Calculated properties

r²SCAN predicts that Ca1 F4 Rb2 (space group I4/mmm) has an E_f of -3.5 eV per atom.
r²SCAN+rVV10 gives Au1 La3 N1 (space group Cmcm) an E_f of -1.0 eV per atom.
r²SCAN predicts that Cl2 O12 Ra6 Ru3 (space group P-3m1) has an E_f of -2.2 eV per atom.
r²SCAN gives CeAg2TeO6 (space group R-3) an E_f of -1.6 eV per atom.
r²SCAN predicts that Ca1 Pd1 Zn4 (space group F-43m) has an E_f of -0.4 eV per atom.
r²SCAN predicts that Na2YNpO6 (space group P21/c) has an E_f of -2.8 eV per atom.
r²SCAN+rVV10 predicts that C18H12N4O4 (space group P-1) has an E_f of -0.2 eV per atom.
r²SCAN+U predicts that Ba2 Cs1 O5 U1 (space group Immm) has an E_f of -3.1 eV per atom.